Calculated properties

We ran MACE-MPA-0 (machine-learned potential) on ordered CdS0.8Te0.2 [P3m1] (using the Hg5S4Te cell parameters) and found that its minimum optical phonon frequency ω_min at the Γ point (imaginary modes negative) is 14.98 cm⁻¹.

When HfPt2S3Se3 [P3m1] is calculated with vdW-DF, the heat of formation is -0.79 eV per atom.

We ran PBEsol on Ba2Se3 [Cmc2_1] and found that its volume is 31.5 Å3/atom.

When Al2B3N5 [Imm2] ((001) biaxial strain, ε = +2%) is calculated with HSE06, the theoretical bandgap energy is 4.45 eV.

When Pd7In [Fm-3m] is calculated with HSE06, the theoretical bandgap energy is 0.00 eV.

We ran PBEsol on YCuIn5 [P4/mmm] and found that its minimum optical phonon frequency ω_min at the Γ point (imaginary modes negative) is 62.45 cm⁻¹.

We ran MACE-MPA-0 (machine-learned potential) on LuCoIn5 [P4/mmm] and found that its volume is 22.3 Å3/atom.

We ran PBEsol on Pd4Si [Cmmm] and found that its minimum optical phonon frequency ω_min at the Γ point (imaginary modes negative) is 99.69 cm⁻¹, its electron-phonon coupling parameter is 0.174 and its electron mean free path (EMFP) at 300 K is 16.19 nm.